DFT results

[DFT-r2SCAN] Sc3Ni6Sn5 in Immm: volume = 16.9 Å³ per atom